Simulation summary

[RPBE//rev-vdW-DF2] dmap release from surface-bound Al(C2H5)(dmap) on Al-terminated Ni2Al3(10-11), with both fragments remaining adsorbed, dmap: 1-dimethylamino-2-propoxide (remark: this method puts whole depositions too far uphill): reaction energy (each species adsorbed separately) = -0.28 eV
[optB86b-vdW] 5-layer stack of H-MoTe2 in AbA BcB CaC BcB AbA stacking, sites lettered from the bottom, anions in capitals (remark: not checked against measurements; sensitive to the choice of valence shells): interlayer binding energy (per interface) = 24.94 meV/Å²
[LDA] polar orthorhombic (Pca21) ZrO2 with Sc on 6.25% of the cation sites and Cl on 3.12% of the anion sites, stress-free, one quasi-random Zr30Sc2O62Cl2 cell, single domain, axis 1 the long one and 3 along the polarization as counted from fluorite (remark: not checked against measurements): elastic constant C11 = 386 GPa, elastic constant C22 = 369 GPa, elastic constant C33 = 344 GPa, elastic constant C23 = 123 GPa, elastic constant C13 = 115 GPa, elastic constant C12 = 159 GPa
[HSE06-D3(BJ)//r2SCAN+rVV10] anatase TiO2(001) surface hydroxylated with 4.7 singly coordinated (terminal) OH per nm², reaction O-H* + SiH2Cl2 → O-SiH2Cl* + HCl (first ligand exchange), 1.28 nm² cell (remark: r2SCAN+rVV10 missed its lab check on barriers; a more strongly bound state lies off this path; other bonds change too; the saddle covers only part of the step): activation barrier (from the adsorbed state) = 0.46 eV
[optB88-vdW//rev-vdW-DF2] the reaction Ta(CH3O)2(NH2)* → Ta(CH3OH)(CH3O)(NH)* on N-terminated ε-TaN(10-11) (remark: the same calculation in rev-vdW-DF2 missed its lab check): activation barrier from the adsorbed reactant = 1.41 eV
[transition-state theory on r2SCAN+rVV10] Si42C10O64 model of amorphous silicon oxycarbide containing 9 at.% carbon and no hydrogen, reaction Si-O + CH3OH → Si-OCH3 + H-O of one molecule with one Si-O bond, at one 1.68 Å bond picked for a low product, with the attacked Si bonded to 3 O and 1 C, and the leaving O to 2 Si at an angle of 125° to the bond (remark: not checked against measurements; the glass is a bond-switching model; may be several orders of magnitude too high; no tunnelling or back reaction): log10 of the rate constant in s⁻¹ (once the molecule is beside the bond, 25 °C) = 8.8, log10 of the rate per bond in s⁻¹ (in equilibrium with the gas at 1 bar, 25 °C) = 8.8
[RPBE//rev-vdW-DF2] reaction 2 WOF4(g) + 3/4 Si2H6(g) → W(s) + WO2F2(g) + 3/2 SiF4(g) + 9/4 H2(g) (remark: this method missed its lab check, putting depositions too far uphill): electronic reaction energy = -3.90 eV, reaction free energy with each gas at 1 bar (200 °C) = -4.91 eV, reaction free energy with each gas at 1 bar (300 °C) = -5.10 eV, reaction free energy with each gas at 1 bar (400 °C) = -5.30 eV
[r2SCAN + Landauer transport] Si-on-Al substitutional defect at a CsCl-type NiAl Σ5 (210)[001] symmetric tilt CSL boundary, 2.73 solute atoms per nm² (remark: this method missed its lab check on pure metals' clean boundaries; may not be converged): specific resistance added to the clean boundary's = 0.060 fΩ m², specific resistance = 0.877 fΩ m², mean electron reflection probability = 47.2 %, Landauer conductance per area = 0.5378 ×10¹⁵ S/m²